| Compound | Space group | System | Method | Remark | Result |
|---|---|---|---|---|---|
| cupric molybdate-III | - | (010) face, thickness t = 14.5 Å | GGA-PBEsol | not the ground state | work function 6.49 eV |
| rhombohedral GaAl3SbAs3 | R3m | - | r²SCAN | - | bulk elastic modulus 69 GPa |
| trigonal NbTa7N4 | P3m1 | oxygen on the nitrogen site (O_N) (site 4 of 4), substitution level 1/16 | r²SCAN | - | near-Fermi-level density of states (DOS, window half-width ≈ 0.4 eV) 0.427 states/eV per atom |
| RuRh5Al6 | Immm | - | r²SCAN | - | near-Fermi-level density of states (DOS, window half-width ≈ 0.4 eV) 0.163 states/eV per atom |
| CrRu3 | Imm2 | - | HISS | - | theoretical energy gap 0.00 eV |
| orthorhombic manganous fluoride (MnF2) | Pbcn | neutral interstitial hydrogen (H_i), calculated in a cell of 24 atoms | r2SCAN+rVV10 | - | net μ_spin per cell 1 μ_B; maximum local spin moment 4.414 μ_B |
| orthorhombic AlY3N | Cmcm | neutral yttrium-site vacancy (V_Y) (14-fold site), calculated in a cell of 30 atoms | DFT-LDA | - | near-Fermi-level density of states (DOS, window half-width ≈ 0.4 eV) 0.758 states/eV per atom |
| rhombohedral GaMg2 | R32 | neutral magnesium-site vacancy (V_Mg) (next to 4 Ga and 8 Mg), calculated in a cell of 24 atoms | GGA-PBEsol | - | near-Fermi-level density of states (DOS, window half-width ≈ 0.4 eV) 0.383 states/eV per atom |
| trigonal HgCdSSe | P3m1 | neutral mercury-site vacancy (V_Hg) (next to 3 S and 1 Se), 36-atom host supercell, chemical potentials taken from the elemental phases | GGA-PBEsol | - | E_f 2.32 eV |
| Ti2Sn3S6Se4 | C2/m | - | rVV10 | - | near-Fermi-level density of states (DOS, window half-width ≈ 0.4 eV) 0.267 states/eV per atom; isotropic shear modulus μ (Hill approximation) 17.09 GPa; E_VRH 43.94 GPa; Hill-averaged Poisson ratio 0.285 |
| cubic SnTi3 | Pm-3m | - | PBEsol+SOC | - | near-Fermi-level density of states (DOS, window half-width ≈ 0.4 eV) 1.465 states/eV per atom |
| monoclinic Au8Pd2Y | C2/m | (100) face, thickness t = 7.2 Å | MGGAC | doubtful | near-Fermi-level density of states (DOS, window half-width ≈ 0.2 eV) 0.387 states/eV per atom |